DFT results

PBEsol predicts that Ru diffusion along the Σ5 (001) twist grain boundary in fcc Rh (remark: the same calculation in r2SCAN missed its lab check) has an energy of Ru in the substitutional position above its ground-state configuration there of 0.00 eV, an energy of the Ru_Rh–v_Rh pair above the most favourable Ru configuration there of 1.49 eV and a relative stability of the Ru interstitial/interstitialcy (energy above the lowest-energy Ru state there) of 1.81 eV.